Calculated properties

α-cristobalite SiO₂(101) with a single-silanol density of 4.9 nm⁻², reaction O-SiHCl2* + H2O2 → O-SiCl2(OH)* + H2O (oxidant's insertion; following O-H* + SiHCl3 → O-SiHCl2* + HCl; the grafted Si is bonded to one O of the surface), cell area 1.63 nm² by r2SCAN+rVV10 -> zero-point correction to the barrier height measured from the adsorbed reactants -0.10 eV, zero-point energy of the transition state relative to that of the isolated reactants -0.03 eV, ΔZPE of adsorption prior to reaction 0.07 eV, zero-point energy correction to the reaction energy (separated reactants to separated products) 0.03 eV
otherwise H-terminated Si(110), reaction SiH3CH3(g) → SiH3* + CH3* (dissociative adsorption) at two top atoms that face each other across a trough (bare Si and bare Si), 1.25 nm² supercell by r2SCAN+rVV10 -> ΔZPE‡ (transition state minus adsorbed state) -0.01 eV, ΔZPE of the transition state relative to the separated reactants 0.00 eV, zero-point vibrational energy (ZPVE) correction to the adsorption energy of the reactant before it reacts 0.01 eV, zero-point vibrational contribution to the energy of reaction, with the separated reactants as the zero of energy and the product as the final state 0.05 eV
bare anatase TiO2(101), etch step F2(g) → F (on 1 O) + F (on 1 Ti) (F2 breaking its F-F bond), 1.16 nm² cell by r2SCAN+rVV10 -> ΔZPE‡ (relative to the adsorbed state) -0.01 eV, ZPE(TS) − ZPE(separated reactants) 0.01 eV, zero-point vibrational energy (ZPVE) correction to the pre-reaction adsorption energy 0.01 eV, zero-point energy difference, product minus isolated reactants 0.03 eV
amorphous Al₂O₃ surface with an F coverage of 7.2 nm⁻², ligand transfer F* + CCl4 → Cl* + CFCl3, which hands Cl to a top Al atom (originally bonded to 2 O and 2 F), 1.11 nm² supercell by r2SCAN+rVV10 (remark: one patch of a glass that a learned potential made; the saddle may be that of another motion; the surface is metastable, as it has a lower form) -> zero-point energy correction to the activation barrier, relative to the adsorbed state 0.01 eV, zero-point correction to the apparent activation barrier, measured from the separated reactants 0.03 eV
otherwise clean GaAs(001) surface in its c(4×4)α reconstruction, reaction C2H5* + H* → C2H6(g) (recombinative desorption) at the two atoms of one dimer (Ga-C2H5 and As-H), middle dimer of the dimer group, 1.28 nm² slab cell by r2SCAN+rVV10 (remark: the surface rearranged as it relaxed) -> zero-point energy difference between transition state and initial state -0.06 eV, zero-point vibrational energy (ZPVE) correction to the reaction energy for forming the separated products 0.06 eV
clean mixed-dimer 2×4 reconstruction of GaP(001), reaction H2O(g) → OH* + H* (dissociative adsorption; OH goes to the Ga atom and H to the P atom) at the two atoms of one dimer (bare Ga and bare P), cell area 2.36 nm² by r2SCAN+rVV10 -> zero-point correction to the barrier height measured from the adsorbed reactants -0.15 eV, zero-point energy of the transition state relative to that of the isolated reactants -0.07 eV, ΔZPE of adsorption prior to reaction 0.08 eV, zero-point correction to the overall reaction energy from separated reactants to product -0.01 eV
bare Al(111) surface, reaction Me* → CH2* + H* (ligand's decomposition on a metal; following CH4 → Me* + H), 1.10 nm² supercell by r2SCAN+rVV10 -> zero-point energy difference between transition state and initial state -0.19 eV, difference in zero-point energy between products and reactants (products minus reactants) -0.16 eV
TiN(111) with a full monolayer of NH in the next-layer N positions, reaction N-H* + AlMe3 → N-AlMe2* + CH4 (first ligand exchange), 0.93 nm² supercell by r2SCAN+rVV10 -> ΔZPE‡ (transition state minus adsorbed state) -0.08 eV, ΔZPE of the transition state relative to the separated reactants 0.00 eV, zero-point vibrational energy (ZPVE) correction to the adsorption energy of the reactant before it reacts 0.08 eV, zero-point energy correction to the reaction energy from the separated reactants to the separated products 0.06 eV
bare Rh(111) surface, reaction NH2* → NH* + H* (ligand's decomposition on a metal; following NH3 → NH2* + H), 0.99 nm² supercell by r2SCAN+rVV10 (remark: r2SCAN+rVV10's magnetism here may be an artefact) -> zero-point energy difference between transition state and initial state -0.18 eV, difference in zero-point energy between products and reactants (products minus reactants) -0.17 eV
(100) germanium with a 2×1 dimer reconstruction and every dimer atom singly H-terminated, etch step (*Ge)2(*GeH)Ge(OH) + H2O(g) → (*Ge)2Ge(OH)2 + *GeH2 (H2O breaking the Ge-Ge dimer bond), cell area 1.28 nm² by r2SCAN+rVV10 -> ΔZPE‡ (relative to the adsorbed state) -0.01 eV, ZPE(TS) − ZPE(separated reactants) 0.06 eV, zero-point vibrational energy (ZPVE) correction to the pre-reaction adsorption energy 0.08 eV, zero-point energy difference, product minus isolated reactants -0.01 eV
slab of GaN(0001) passivated with NH₂ on ¾ of its uppermost Ga atoms and NH₃ on the remaining ¼, etch step *Ga + *NH2 + HI(g) → *Ga-I + NH3(g) (HI turning NH2 into NH3), 1.05 nm² supercell by r2SCAN+rVV10 (remark: the polar slab has an unscreened field; the saddle covers only a later part of the step; the saddle may be that of another motion) -> zero-point energy (ZPE) contribution to the barrier height, relative to the path's starting point 0.03 eV, zero-point correction to the apparent activation barrier, measured from the separated reactants 0.24 eV
bare Cu(111), reaction WCl4* → WCl3* + Cl* (further dissociation; following WCl5 → WCl4* + Cl*; the grafted W is bonded to seven Cu of the surface), 0.88 nm² cell by r2SCAN+rVV10 -> zero-point energy difference between transition state and initial state -0.01 eV, difference in zero-point energy between products and reactants (products minus reactants) -0.01 eV